First-principles data

According to r²SCAN+rVV10, a C atom (bonded to 3 N) of gaseous N,N'-diisopropyl-N'',N''-dimethylguanidine (Hguan) (isolated molecule) has a minimum C–N bond length of 1.28 Å and a length of the longest carbon–nitrogen bond of 1.40 Å.